First-principles data

InGaZnO₄ in the amorphous phase, O atom (bonded to 2 In, 1 Ga and 1 Zn; to 1 In, 1 Ga and 1 Zn without the defect; 2.45 Å from the defect) at an O vacancy (charge +2; the missing O was bonded to 3 In and 1 Zn; nearest metals In at 2.2 Å, In at 2.4 Å, Zn at 2.5 Å, In at 2.5 Å and Zn at 3.1 Å)
functional: DFT-r2SCAN
remark: not checked against measurements; a learned potential made the glass; without the cell's charged background, about 0.2 eV higher per unit of positive charge; with the core hole its sign may differ
initial-state O 1s core-level binding energy shift relative to the O average in the defect-free film: 0.95 eV
initial-state ΔBE(O 1s) vs. the same atom without the defect: 0.90 eV